* fluorinated wurtzite ZnO(101̄0) with 11.9 F per nm², Cl atom (bonded to 2 Zn of the surface) of reacted SiHCl3 (split into Cl2HSi (on O) and Cl (on Zn)), coverage 0.75 per nm²: r2SCAN ΔSCF on r2SCAN+rVV10 geometries (remark: its lab check passed, but had no case like this; the surface is metastable, as it has a lower form; other products may be lower) Cl 2p3/2 binding energy (referenced to the vacuum level of the adsorbate-free surface, calibrated to one measured line) 205.64 eV
* hydroxylated (111) surface of bixbyite-type Y₂O₃ with a bridging OH coverage of 3.1 nm⁻², Si atom (in C3H9Si; bonded to 3 C, and to O of the surface) of reacted SiMe3Cl (split into C3H9Si (on O) and Cl (on Y)), coverage 0.52 per nm²: r2SCAN ΔSCF on r2SCAN+rVV10 geometries (remark: its lab check passed, but had no case like this; other products may be lower) Si 2p3/2 binding energy (referenced to the vacuum level of the adsorbate-free surface, calibrated to one measured line) 104.64 eV